compound	symmetry	theory	result
LuHfNbO6	Cc	r2SCAN	density 8.60 g/cm³; energy above competing phases 43 meV/atom; cohesive energy 7.30 eV/atom
NH4CoF3	I4/mcm	r2SCAN+rVV10	density 3.27 g/cm³; energy above competing phases -20 meV/atom; cohesive energy 3.83 eV/atom
InSiSe3	P21/c	r2SCAN+rVV10	density 5.00 g/cm³; energy above competing phases 61 meV/atom; cohesive energy 3.67 eV/atom
Yb2Al3Sn3	Cmmm	r2SCAN	density 7.42 g/cm³; energy above competing phases 44 meV/atom; cohesive energy 3.43 eV/atom; states at Fermi level 0.53 per eV per atom